| crystal | symmetry | functional | remark | result |
|---|---|---|---|---|
| cation-first junction between Al3InAs4 and underlying Ge7Sn held at −0.8% strain | - | r2SCAN | positive if it keeps its carrier in the second material | ΔEv 1.26 eV |
| BiZnO2Cl | P21/m, #11 | HSE06 | - | theoretical band gap 4.6 eV |
| YNb9 | P4/nmm, #129 | PBE | - | heat of formation 0.0 eV atom⁻¹ |
| RhPdSi2 | P21/m, #11 | r2SCAN | - | density 7.72 g/cc; energy relative to competing phases 8 meV atom⁻¹; cohesive energy of the solid 5.42 eV atom⁻¹; DOS(EF) 0.21 per eV per atom |